Calculated properties

Within ωB97X-D3(BJ), gaseous WF5(OH)⁻ (doublet, anion of: pentafluoro(hydroxo)tungsten) is found to have a largest F-W-O angle of 179 degrees.
gaseous WF5(OSiMe3)⁻ (doublet, anion of: pentafluoro(trimethylsiloxo)tungsten) was studied in ωB97X-D3(BJ), where its largest F-W-O angle equals 176 degrees.